First-principles data

ordered GeSe0.5Te0.5 [P21/m, monoclinic], 2D sheet, 2 layers by HSE06@PBE -> EA 3.28 eV
MgZnO2 [Pmc21], (010) surface, 5.6 Å film by PBEsol -> EA 3.35 eV
C2 Hf1 Si1 (11-20) surface [R3m, rhombohedral], 8.3 Å film by r²SCAN -> EA 2.89 eV
ordered GaAs0.4Sb0.6, (100) surface slab, about 8 Å thick ({110} on the underlying cubic axes) by r2SCAN+rVV10 -> EA 3.96 eV
InScO3 [C2/m], (001) surface, 19.7 Å film by PBE -> EA 3.63 eV
Cd2SeTe [P4/nmm], (100) surface, 8.3 Å film by WC -> EA 3.88 eV
Bi6SeS2Te6, sheet by PBE -> EA 3.70 eV
hexagonal ZnTe (10-10) surface [P63mc, hexagonal], 7.4 Å film by HSE06@PBE -> EA 3.04 eV [experiment: ZnTe (zincblende, F-43m): electron affinity 3.53 eV (300 K)]
beta-Ge3N4 [P63/m], (0001) surface, 4.7 Å film by HSE06@PBE -> EA 5.59 eV
rock-salt LiCl [Fm-3m], (110) surface, 8.9 Å film by HSE06@PBE -> EA 1.37 eV
Cs2PtBr6, (110) film, about 8 Å thick by HSE06 -> EA 4.48 eV
InGaSSe [R3m], sheet, 2 layers by PBEsol+D3(BJ) (remark: doubtful) -> EA 4.41 eV